[r2SCAN+rVV10] Ru(0001), with a quarter layer of O in hcp hollows (2×2), Si atom (bonded to 4 Br, and to O of the surface) of intact adsorbed SiBr4, coverage 0.99 per nm² (remark: at best metastable, as a reacted form is lower): shortest Si-Br bond distance = 2.24 Å, longest Si–Br bond = 2.43 Å, Si–O bond length to the surface = 1.67 Å, vertical position with respect to the top non-H surface atom prior to adsorption = 1.7 Å